RPBE on rescaled rev-vdW-DF2 geometries gives a single platinum solute atom on a substitutional site 2.2 Å below the (111) surface of rhodium (remark: the same calculation in rev-vdW-DF2 missed its lab check on pure metals) a substitution energy of Pt for Rh relative to bulk Pt and bulk Rh of 0.00 eV and an E_seg (vs. equivalent site 4.3 Å deep, negative when this site is preferred) of 0.07 eV.

RPBE on rescaled rev-vdW-DF2 geometries predicts that the hexagonal MoSi₂(101̄1) surface (Si-terminated) containing one Al-on-Mo point defect at a depth of 1.2 Å (Al relaxes off the site) (remark: the same calculation in rev-vdW-DF2 missed its lab check on pure metals) has a substitution energy of Al for Mo relative to bulk Al and bulk Mo of 1.57 eV and an E_seg (vs. equivalent site 4.6 Å deep, negative when this site is preferred) of -1.29 eV.